First-principles data

DD-PBE0 on HSE06 geometries predicts that Mo at the Hf position (Mo_Hf) in baddeleyite-type HfO2 (charge -1, spin 3/2, about C1 symmetry, nucleus: O with 3 Hf at 2.08 to 2.13 Å, 2.69 Å from the atom with the most spin) has an isotropic ¹⁷O hyperfine coupling a of -11.3 MHz, an axial ¹⁷O hyperfine coupling b (A∥ = a + 2b) of -1.85 MHz, a quadrupole coupling eQVzz/h of ¹⁷O of 1.75 MHz and a net spin on the atom (in its Voronoi cell) of 0.051 electrons.
DD-PBE0 on HSE06 geometries gives the As–N complex (As_Si–N_O) in low quartz (SiO2) (charge +1, spin 1/2, about C1 symmetry, nucleus: O with 2 Si at 1.60 to 1.62 Å, 2.67 Å from the atom with the most spin) an isotropic ¹⁷O hyperfine coupling a of -4.02 MHz, an axial ¹⁷O hyperfine coupling b (A∥ = a + 2b) of -6.33 MHz, a quadrupole coupling eQVzz/h of ¹⁷O of -5.49 MHz and a net spin on the atom (in its Voronoi cell) of 0.032 electrons.